Task: estimate the the RPA on the rivals' mixture (on r²SCAN's orbitals) result for tetragonal Ag2CaGe2 (I4/mmm, No. 139).
Answer: E_RPA(compound) − E_RPA(competing phases) 50 meV per atom

Task: estimate the the RPA on the rivals' mixture (on r²SCAN's orbitals) result for orthorhombic Cu5Pt6As (Immm, No. 71).
Answer: E_RPA(compound) − E_RPA(competing phases) 17 meV per atom

Q: What does the RPA on the rivals' mixture (on r²SCAN's orbitals) give for monoclinic MgCl6 (C2/m, No. 12)?
A: The E_RPA(compound) − E_RPA(competing phases) is 3 meV per atom.

Q: What does the RPA on the rivals' mixture (on r²SCAN's orbitals) give for rhombohedral Hf5CN4 (R-3m, No. 166)?
A: The E_RPA(compound) − E_RPA(competing phases) is 23 meV per atom.

Q: What does the RPA on the rivals' mixture (on r²SCAN's orbitals) give for tetragonal ZnMg4O5 (I4/m, No. 87)?
A: The E_RPA(compound) − E_RPA(competing phases) is 21 meV per atom.

Task: estimate the the RPA on the rivals' mixture (on r²SCAN's orbitals) result for monoclinic ZrHf5N5 (C2/m, No. 12).
Answer: E_RPA(compound) − E_RPA(competing phases) 55 meV per atom

Task: estimate the the RPA on the rivals' mixture (on r²SCAN's orbitals) result for BaMgO2 (P3121).
Answer: E_RPA(compound) − E_RPA(competing phases) 66 meV per atom

Q: What does the RPA on the rivals' mixture (on r²SCAN's orbitals) give for orthorhombic Sc2LaSi4 (Immm, No. 71)?
A: The E_RPA(compound) − E_RPA(competing phases) is 25 meV per atom.